| Formula | Symmetry | Case | Functional | Strain normal to the (110) plane [%] |
|---|---|---|---|---|
| tetragonal NaLaSn2O6 | I-42m | -2% biaxial strain in the (110) plane | PBEsol | 1.548 |